DFT-r2SCAN gives a S dopant on an O site in β-Ga2O3 (space group C2/m, #12) (threefold-coordinated O site with two octahedral Ga neighbors, charge state +2, S relaxed off-site) an on-site force constant of S (softest direction) of 10.3 eV/Å², an on-site force constant of S (intermediate direction) of 19.8 eV/Å² and an on-site force constant of S (stiffest direction) of 24.5 eV/Å².